Simulation summary

Compound & Space group & System & Theory & Calculated band-gap energy [eV] \\
\hline
Ag4In4Se5S3 & P1 & +1% biaxial strain in the (001) plane & GW (G0W0 from r²SCAN) & 0.95 \\
TiRhAgSn & F$\bar{4}$3m & - & r²SCAN+SOC & 0.00 \\
Hf$_{2}$TiPd$_{4}$P$_{4}$ & Pm & -0.75% uniaxial deformation along [001] & HSE06 & 0.00 \\
SnMgS$_{2}$ & I$\bar{4}$2d & - & r2SCAN & 0.80 \\